First-principles data

Calculations on Mo2AlB2 (space group P4/mbm) with r2SCAN meta-GGA yield a V/N of 10.8 Å3/atom. With r2SCAN+U, we obtain for La₅NiRe₃O₁₆ (space group P1̄) a hole effective density of states (Nv) at 300 K of 2.4e+20 cm⁻³, an energy offset ΔE to the next same-spin valence band of 0.20 eV and an energy separation between the spin-up and spin-down valence-band maxima of 0.31 eV. Calculations on AgCrO₄ (space group P2₁/c) with HSE06 hybrid DFT yield a calculated bandgap energy of 1.66 eV. With r2SCAN meta-GGA, we obtain for Mg₂B₂O₅ (dimagnesium diborate) (space group P1) an energy above the hull (EAH) of 74 meV/atom, a cohesive energy Ec of 6.11 eV atom⁻¹ and a volumetric mass density of 2.80 g cm⁻³. When Mg2B2O5 (suanite, P21/c) is measured, the density is 2.91 g/cm³. Calculations on SrPtTeO6 (space group P312) with r2SCAN meta-GGA yield an effective mass of electrons of 2.90 m_e. With HSE06 hybrid DFT, we obtain for Ba₃Ce₂O₅Cl₂ (space group I4/mmm) a calculated bandgap energy of 1.44 eV. Calculations on Nb₂VMn₅B₂ (space group P4/mbm) with r2SCAN meta-GGA yield a Nb-4d N(EF) per eV per Nb atom of 0.52, a V-3d N(EF) per eV per V atom of 0.45, a Mn-3d N(EF) per eV per Mn atom of 0.58 and a B-2p N(EF) per eV per B atom of 0.12. With r2SCAN+rVV10, we obtain for Hg2InBi5 (space group Cm) a density of states at the Fermi level with spin-orbit coupling of 0.42 per eV per atom. Calculations on BaPd₃O₄ (space group Pm3̄n) with r2SCAN meta-GGA yield a stiffness coefficient c11 of 240 GPa, a stiffness coefficient c12 of 118 GPa and a stiffness coefficient c44 of 79.6 GPa. With HSE06 hybrid DFT, we obtain for Na₄WO₅ (space group P1̄) a calculated smallest direct gap of 5.06 eV, a calculated band gap with SOC of 4.98 eV and a calculated smallest direct gap including spin–orbit coupling (SOC) of 5.00 eV. With r2SCAN meta-GGA, we obtain for V₄GaSn (space group P4/mmm) a G-modulus of 89.0 GPa, a Young's modulus E of 214 GPa, a Poisson ratio (ν) of 0.20, a volumetric mass density of 7.13 g cm⁻³, a bulk modulus B of 118 GPa and a universal anisotropy index A^U of 0.25. Calculations on LaMg₉Al₃ (space group C2/m) with r2SCAN meta-GGA yield a stiffness coefficient c46 of -0.6 GPa.